First-principles data

At the r2SCAN on HSE06 geometries level, Au replacing Al in wurtzite AlN (charge +1, spin 3/2, about C3v symmetry, nucleus: N with 3 Al at 1.89 to 1.90 Å and 1 Au at 2.12 Å, 2.12 Å from the atom with the most spin) shows a quadrupolar coupling constant CQ for nitrogen-14 of 3.84 MHz and a net unpaired spin inside the atomic Voronoi polyhedron of 0.401 electrons.